DFT results

orthorhombic Ir2InPS3 (Ima2) was studied in r2SCAN meta-GGA, where its E_form equals -0.55 eV per atom.
Within r2SCAN meta-GGA, monoclinic Ni2CrVSi2 (P21/m) is found to have an E_form of -0.53 eV per atom.
cubic VNiK2F6 (Fm-3m) was studied in r2SCAN+U, where its E_form equals -2.87 eV per atom.
trigonal Cr3CsO8 (P-3) was studied in r2SCAN meta-GGA, where its E_form equals -2.07 eV per atom.
Within HSE06 hybrid DFT, tetragonal Au2BaSiS4 (I-42m) is found to have an E_form of -0.86 eV per atom.
Within DFT (PBE), tetragonal Gd2NaBS5 (I4/mcm) is found to have an E_form of -1.41 eV per atom.
Within r2SCAN meta-GGA, cubic Re2WLu (Pm-3m) (spin-restricted) is found to have an E_form of 0.04 eV per atom.
tetragonal TlNd (I41/amd) was studied in DFT (PBE), where its E_form equals -0.32 eV per atom.
Within r2SCAN meta-GGA, cubic Cu3Gd3Sb4 (I-43d) is found to have an E_form of -0.82 eV per atom.
Within r2SCAN+rVV10, orthorhombic TaCuS3 (Pnma) is found to have an E_form of -0.92 eV per atom.
Within r2SCAN meta-GGA, cubic CoCaRbH6 (F-43m) is found to have an E_form of -0.37 eV per atom.
Within r2SCAN meta-GGA, Ag2Hg3S4 (I222) is found to have an E_form of -0.16 eV per atom.
ZrSnB2 (P3m1) was studied in r2SCAN meta-GGA, where its E_form equals -0.65 eV per atom.
tetragonal Ir2SmP2 (P4/nmm) was studied in r2SCAN meta-GGA, where its E_form equals -1.12 eV per atom.
Within r2SCAN meta-GGA, rhombohedral NbScOS2 (R-3m) is found to have an E_form of -2.28 eV per atom.
rhombohedral LuGaB2O6 (R-3) was studied in DFT (PBE), where its E_form equals -2.57 eV per atom.
Within r2SCAN meta-GGA, tetragonal Au3Pt9Fe4 (P4/mmm) is found to have an E_form of -0.22 eV per atom.
Within DFT (PBE), cubic IrAgCs2Cl6 (Fm-3m) is found to have an E_form of -1.13 eV per atom.
Within r2SCAN meta-GGA, rhombohedral Mo3SeS3 (R-3) is found to have an E_form of -0.75 eV per atom.
CaTiF6 (R-3) was studied in r2SCAN meta-GGA, where its E_form equals -3.91 eV per atom.
orthorhombic Ni3Co2La (Cmmm) was studied in r2SCAN meta-GGA, where its E_form equals -0.07 eV per atom.
orthorhombic Mg6CsSe6Br (Imm2) was studied in r2SCANh, where its E_form equals -1.54 eV per atom.
Within r2SCAN meta-GGA, CuMnO(PO4) (C2/c) is found to have an E_form of -1.90 eV per atom.
Within r2SCAN meta-GGA, orthorhombic Pb5Mg (Cmcm) is found to have an E_form of 0.14 eV per atom.